the study of a defect (r²SCAN, against HSE06's band edges) predicts that Li at an interstitial site in SrAl2O4 (P21) has a formation energy of the defect with the Fermi level at mid-gap, under growth conditions that favour it of -1.23 eV and a formation energy of the interstitial with the Fermi level at midgap, referenced to the pure element of -1.80 eV. DFT-LDA gives Ti3Ru (Immm) a V/N of 15 Å³ per atom.